Computed values

formula & system & functional & remark & unit-cell edge length a [Å] & c-axis lattice parameter [Å] \\
\hline
wurtzite AlN with Sc on 16.7% of the cation sites & (0001) film at +2% biaxial strain, one quasi-random Al40Sc8N48 cell & DFT (r2SCAN) & not checked against measurements & 3.247 & 4.916 \\
wurtzite-type GaN with gadolinium substituted on 4.17% of the cation sites & cell and ions relaxed to zero stress, single Ga$_{46}$Gd$_{2}$N$_{48}$ SQS cell & DFT (LDA) & not checked against measurements & 3.179 & 5.168 \\